the reaction HCHO* → CH2* + O* on Ir(111) precovered with 3.1 acac per nm², 1.61 nm² cell, acac: acetylacetonate by r2SCAN+rVV10//rev-vdW-DF2 (remark: the same calculation in rev-vdW-DF2 missed its lab check on clean surfaces' barriers; the layer has a lower arrangement that the search missed; the barrier may be too high, as the path starts above the reactants' lowest state; the search may have missed a lower arrangement of the layer) -> E_a,app (from the gas-phase reactant) 0.41 eV
the reaction ScCp3* → Sc(cyclo[CCHCHCHCH])Cp2* + H* on Al/Sc-terminated Al3Sc(111) precovered with 6.9 H per nm², 2.03 nm² cell by optB88-vdW//rev-vdW-DF2 (remark: the same calculation in rev-vdW-DF2 missed its lab check on clean surfaces' barriers; the surface itself rearranges; the search may have missed a lower arrangement of the layer; any barrier to entering the layer is left out; only an estimate, as no saddle converged) -> E_a,app (from the gas-phase reactant) -0.50 eV
reaction RhCp(CO)2* → RhCp(CO)* + CO* on Rh(211) precovered with 1.7 (Cp) per nm², supercell area of 1.78 nm² by optB88-vdW//rev-vdW-DF2 (remark: the same calculation in rev-vdW-DF2 missed its lab check on clean surfaces' barriers; the layer rearranges into a higher form than its reference, and a lower one may exist; the search may have missed a lower arrangement of the layer) -> E_a,app (from the gas-phase reactant) -3.85 eV, transition-state energy relative to that on the clean surface, both referenced to the gas phase 0.63 eV
CO2(ads) → CO(ads) + O(ads) on Mo(321) with a preadsorbed CO density of 9.0 nm⁻², supercell area of 1.11 nm² by optB88-vdW//rev-vdW-DF2 (remark: the same calculation in rev-vdW-DF2 missed its lab check on clean surfaces' barriers; the layer has a lower arrangement that the search missed; the barrier may be far too high, as the path may not begin at the reactant's lowest pose; the layer rearranges into a higher form than its reference, and a lower one may exist; the search may have missed a lower arrangement of the layer; any barrier to entering the layer is left out) -> E_a,app (from the gas-phase reactant) -0.53 eV
HCOOH(ads) → CHOH(ads) + O(ads) on Ru(0001) at a Cl precoverage of 5.9 nm⁻², supercell area of 1.02 nm² by RPBE//rev-vdW-DF2 (remark: any barrier to entering the layer is left out) -> E_a,app (from the gas-phase reactant) 1.34 eV
cleavage of Si2Cl6* into SiCl2SiCl3* and Cl* on NiSi(111) with Ni/Si termination and 5.2 preadsorbed Cl per nm², supercell area of 1.16 nm² by RPBE//rev-vdW-DF2 (remark: the barrier may be too high, as the path starts above the reactants' lowest state; the layer rearranges into a higher form than its reference, and a lower one may exist; the search may have missed a lower arrangement of the layer) -> E_a,app (from the gas-phase reactant) 2.91 eV, transition-state energy relative to that on the clean surface, both referenced to the gas phase 1.65 eV